Formula; Symmetry; System; Method; Remark; Density of states within about 0.4 eV of the Fermi level [states/eV per atom]
Sb5Se8; F-43m; Te_Se defect (3-fold site), 1 in 32; HSE; doubtful: the cells may differ in a second way, such as a distortion that only some of them made, so their differences needn't come from the stated change; 0.157
SrCa2YPd; P4/mmm; -; HSE; -; 0.732